Computed values

We ran PBEsol on HSE06 geometries on O on C's site next to a vacancy of Si in 3C-SiC (F-43m) (3C polytype, charge +1, spin 3/2, about C3v symmetry) (remark: such values missed their lab check; a state with opposed spins is lower; not HSE06's ground state; not corrected for spin contamination) and found that its spin-spin dipolar zero-field splitting parameter D is 1122 MHz and its magnitude of the zero-field splitting parameter E (spin-spin contribution only) is 0.00 MHz.